Bi₂O₃ [R3, rhombohedral] was studied in r2SCAN, where its net magnetic moment equals 0.00 μB per atom. ZrMo₂O₆ [Pbcn, orthorhombic] was studied in r2SCAN, where its net magnetic moment equals 0.00 μB per atom.